DFT results

C4Ge2Pb3Si3 in No. 156 (uniaxial [1-100] strain of -2%) was studied in LDA, where its N(E) within ~0.4 eV of E_F equals 0.185 states/eV per atom.
Within r2SCAN+D3(BJ)-ATM, WRuN2 in P3m1 is found to have a N(E) within ~0.4 eV of E_F of 0.487 states/eV per atom.
N3TiVZr in No. 164 (ordered P-3m1 structure with 0% unlike-atom pairs) was studied in rSCAN, where its N(E) within ~0.4 eV of E_F equals 0.534 states/eV per atom.
FeS4Ta in No. 65 was studied in LDA, where its N(E) within ~0.4 eV of E_F equals 0.696 states/eV per atom and its maximum local spin moment equals 1.033 μ_B.
Within LDA, GeHfSiV in No. 6 (same cell size and shape as HfTiSiGe) is found to have a N(E) within ~0.4 eV of E_F of 0.900 states/eV per atom.
Within PBE, Cd4Pb3Sr4Te3 in No. 8 is found to have a N(E) within ~0.4 eV of E_F of 0.316 states/eV per atom.
C3MoN3Ta5 in No. 44 was studied in r2SCAN, where its N(E) within ~0.4 eV of E_F equals 0.246 states/eV per atom.
C3N3Nb2Ti4 in No. 6 (biaxially strained by -0.8% in the (001) plane) was studied in PBE, where its N(E) within ~0.4 eV of E_F equals 0.332 states/eV per atom.
Within LDA, Hf3NbO8 in No. 115 (remark: doubtful) is found to have a N(E) within ~0.4 eV of E_F of 0.260 states/eV per atom.
Within PBE, Fe in No. 139 (biaxially strained by -2.4% in the (110) plane) is found to have a N(E) within ~0.4 eV of E_F of 1.319 states/eV per atom, a highest Gamma-point phonon wavenumber of the calculated cell of 276.1 cm-1, a maximum local spin moment of 1.448 μ_B, a strain energy per atom of 9.050 meV per atom and a mean in-plane stress (negative in compression) of -6.020 GPa. As measured, unstrained Fe (fcc, Fm-3m) has an ordered moment of 0.7 μB (for Fe, metastable fcc phase).
Within PBEsol, CrNb3S6 in P6322 (+0.5% biaxial strain in the (10-10) plane) (remark: doubtful) is found to have a N(E) within ~0.4 eV of E_F of 0.264 states/eV per atom and a strain energy per atom of 0.523 meV per atom.
CoNi2B3 in C2/m (at 1.5 GPa) was studied in PBEsol, where its N(E) within ~0.4 eV of E_F equals 0.369 states/eV per atom.
Within PBEsol+U, TaRu2IrO8 in Imm2 (at 10 GPa) is found to have a N(E) within ~0.4 eV of E_F of 0.473 states/eV per atom.
Within PBE, S8SiTi3 in No. 12 is found to have a N(E) within ~0.4 eV of E_F of 0.210 states/eV per atom.
Within PBE, ZrTa6C7 in R-3m (at 16 GPa) is found to have a N(E) within ~0.4 eV of E_F of 0.278 states/eV per atom.
Within r2SCAN+rVV10, Ge7Pb3Sn2 in No. 156 is found to have a N(E) within ~0.4 eV of E_F of 0.217 states/eV per atom.
AsGa6N5 in No. 156 was studied in AM05, where its N(E) within ~0.4 eV of E_F equals 0.116 states/eV per atom.
Within PBEsol, TiYZr2 in No. 156 is found to have a N(E) within ~0.4 eV of E_F of 1.335 states/eV per atom.
Hf2O9Sr3Ta in No. 123 was studied in LDA, where its N(E) within ~0.4 eV of E_F equals 0.144 states/eV per atom.
Within LDA, TiRuO4 in P21/c (+1% biaxial strain in the (010) plane) is found to have a N(E) within ~0.4 eV of E_F of 0.690 states/eV per atom and a maximum local spin moment of 0.003 μ_B.
Within PBE, MoN2Nb in No. 156 (same cell size and shape as HfMoN2) is found to have a N(E) within ~0.4 eV of E_F of 0.421 states/eV per atom.
Within LDA, Au2CuInSn4 in No. 31 (external pressure of 1.5 GPa) is found to have a N(E) within ~0.4 eV of E_F of 0.383 states/eV per atom.
Within vdW-DF2, CrMo5N8Zr2 in No. 10 (external pressure of 6 GPa) is found to have a N(E) within ~0.4 eV of E_F of 0.524 states/eV per atom.
NiPt2Si2V in No. 26 (same cell size and shape as VCo2NiSi2) was studied in PBE, where its N(E) within ~0.4 eV of E_F equals 0.728 states/eV per atom, its electron spin polarization in an energy window around E_F equals -1.15 % and its maximum local spin moment equals 0.523 μ_B.